DFT results

When monoclinic ZrMo5N6 in C2/m is calculated with PET-OMAD-S (machine-learned potential), the formation energy is -0.8 eV per atom.